Eu2CuS3 (Pnma): calculated and measured properties

Density: calculated: DFT (r2SCAN) 6.07 g/cm³ | measured: 5.85 g/cm³ (orthorhombic, X-ray density)